Computed values

r2SCAN+rVV10 run on half-Heusler YNiBi (space group F-43m) finished: computed band gap = 0.3 eV
HSE06 run on Ba2OF2 (space group P-3m1) finished: computed band gap = 5.1 eV
r2SCAN+rVV10 run on Ga2 Rh3 Th1 (space group P6/mmm, hexagonal) finished: computed band gap = 0.0 eV
HSE06 run on Na3Pb2Cl7 (space group C2/m) finished: computed band gap = 5.0 eV
r²SCAN run on Al1 Ca1 Ir1 (space group Cmcm, orthorhombic) finished: computed band gap = 0.0 eV
HSE06 run on CoSc7Cl12 (space group R-3) finished: computed band gap = 0.6 eV
optB86b-vdW run on CaGeI4 (space group Pmma) finished: computed band gap = 1.0 eV
HSE06 run on F6 In2 Si1 (space group P-3m1, trigonal) finished: computed band gap = 4.7 eV
HSE06 run on O4 Pt1 Ti1 (space group Cmmm, orthorhombic) finished: computed band gap = 1.3 eV
HSE06 run on C2 O4 Sn1 (space group C2/c, monoclinic) finished: computed band gap = 3.8 eV
HSE06 run on Bi2 Cl4 Hg1 Se2 (space group C2/m, monoclinic) finished: computed band gap = 2.8 eV
HSE06 run on ilmenite MgSnO3 finished: computed band gap = 4.3 eV; vs experiment: MgSnO3 (phase not stated): optical gap 3.38 eV (film, direct allowed, spray-deposited from 1:1 Mg:Sn solution, annealed at 500 C, Tauc plot)